Computed values

When Al$_{2}$Ni$_{5}$Pd (P4/mmm) is calculated with r2SCAN meta-GGA, the rigidity modulus is 92 GPa and the elastic modulus is 238 GPa.
We ran r2SCAN meta-GGA on NaS$_{2}$Ta (P$\bar{6}$m2) and found that its calculated minimum direct band gap is 1.70 eV.
We ran r2SCAN meta-GGA on La2LuMgSi2O9F (P1) and found that its cell volume per atom is 13.2 Å³/atom.
When a hydrogen interstitial defect (H$_{\mathrm{i}}$) in Cu$_{2}$HgSe$_{4}$Si (I$\bar{4}$2m) is calculated with the study of a defect (r²SCAN, against HSE06's band edges), the ΔE$_{f}$ of the defect at midgap under optimal growth conditions for its formation is 1.48 eV.
We ran r2SCAN meta-GGA on Co2CeP2 (I4/mmm) and found that its theoretical density is 7.42 g/cm3, its ΔE vs. competing phases is -40 meV atom⁻¹, its E$_{coh}$ is 5.06 eV/atom and its total DOS at the Fermi energy is 0.20 per eV per atom.
We ran r²SCAN+rVV10 on In2SbSe2 (C2/m) and found that its lowest E$_{f}$ (antisite pair) is 2.17 eV.
When a HfIr$_{2}$Y(211) slab (Fm$\bar{3}$m) is calculated with r2SCAN meta-GGA, the surface energy γ is 1.49 J/m^2.
When MnScSi (Pnma) is calculated with r2SCAN meta-GGA, the largest atom-resolved magnetic moment is 3.36 Bohr magnetons, the J$_{s}$ is 0.00 T and the magnitude of the spin polarisation P at the Fermi energy is 0.00 %.
We ran r2SCAN meta-GGA on Hf$_{5}$La$_{3}$N$_{10}$Y$_{2}$ (C2/m) and found that its bulk modulus B$_{0}$ is 203 GPa.
When Ba$_{5}$Ca$_{3}$Te$_{8}$ (R$\bar{3}$m) is calculated with r²SCAN+rVV10, the bulk modulus B$_{0}$ is 35 GPa.
When Li$_{11}$RbS$_{16}$Sb$_{3}$Ta (P$\bar{1}$) is calculated with DFT (PBEsol), the calculated band gap is 2.08 eV.
We ran r²SCAN+rVV10 on the (001) face of matlockite (lead fluorochloride) and found that its valence band maximum below the vacuum level is 7.58 eV.
We ran r²SCAN+rVV10 on Hg$_{7}$P$_{16}$Re (Amm2) (remark: the magnetic order is undecided) and found that its magnetic moment is 0.00 μB/atom.
When NaLi2Mg2Hf4B10 (P3m1) is calculated with r2SCAN meta-GGA, the magnetic moment is 0.00 μB/atom.
When AsS$_{3}$Sc$_{3}$ (Pm$\bar{3}$m) is calculated with r2SCAN meta-GGA, the rigidity modulus is 60 GPa and the elastic modulus is 147 GPa.
We ran r2SCAN meta-GGA on Sr3GeSe (Pnma) and found that its E$_{form}$ is -1.24 eV/atom.
Experiment gives AlN (P63mc) a shear modulus of 131 GPa and a Young's modulus of 345 GPa (298 K). When AlN (aluminum nitride) (R$\bar{3}$) is calculated with r2SCAN meta-GGA, the rigidity modulus is 95 GPa and the elastic modulus is 243 GPa.
We ran HSE06 hybrid DFT on Ag$_{2}$HfO$_{9}$Si$_{3}$ (P6$_{3}$/m) and found that its E$_{form}$ is -2.48 eV/atom.
We ran r2SCAN meta-GGA on the (110) face of Y$_{2}$Si$_{2}$O$_{7}$ (YDS) (Fd$\bar{3}$m) and found that its surface energy γ is 1.04 J/m^2.
When a CoFe$_{6}$Pd(001) slab (P4/mmm) (slab: large) is calculated with r2SCAN meta-GGA, the r²SCAN ΔE$_{ads}$(H) is -0.31 eV, the r²SCAN ΔE$_{ads}$(N) is -1.43 eV and the r2SCAN adsorption energy of H relative to that of N is 1.12 eV.
We ran r²SCAN, from the Fermi surface on B2 AlSc and found that its mean plasma frequency is 3.67 eV.
We ran r²SCAN+rVV10 on 1T-manganese dioxide and found that its magnetic moment is 0.00 μB/atom.
We ran HSE06, as a correction to r²SCAN+rVV10 on a La$_{6}$N$_{6}$O$_{3}$Si$_{2}$(010) slab (P$\bar{1}$) (remark: about 0.6 eV less on a face of like energy) and found that its IP (HSE06, most stable facet) is 2.88 eV and its E$_{vac}$ − E$_{C}$ (HSE06) is 1.98 eV.
We ran r2SCAN meta-GGA on the (112) surface of CaCoPt4AuSn (P4/mmm) and found that its r2SCAN molecular adsorption energy of H$_{2}$O is -0.85 eV.
When a LaPdSb(10$\bar{1}$3) slab (P6$_{3}$mc) is calculated with r2SCAN meta-GGA, the surface energy γ is 0.98 J/m^2.
When C$_{4}$Th$_{3}$U (Cmmm) is calculated with DFT (PBEsol), the theoretical density is 11.76 g/cm3, the ΔE vs. competing phases is 58 meV atom⁻¹ and the total DOS at the Fermi energy is 0.83 per eV per atom.
When C$_{8}$Mg$_{3}$V$_{7}$ (I4/m) is calculated with r2SCAN meta-GGA, the cell volume per atom is 10.6 Å³/atom.
We ran r2SCAN meta-GGA on Cr$_{3}$Se$_{4}$ (Fd$\bar{3}$m) and found that its cell volume per atom is 21.2 Å³/atom.
We ran r2SCAN meta-GGA on CoGa5O9 (C2/m) and found that its cell volume per atom is 10.2 Å³/atom.
We ran r2SCAN meta-GGA on Os2TiSi (Fm-3m) and found that its E$_{form}$ is -0.70 eV/atom.
We ran r²SCAN+rVV10 on AlIn$_{2}$N$_{3}$ (I$\bar{4}$m2) and found that its bulk modulus B$_{0}$ is 164 GPa.
When Ba3La9O15N (Pm) is calculated with r2SCAN meta-GGA, the calculated band gap is 2.27 eV.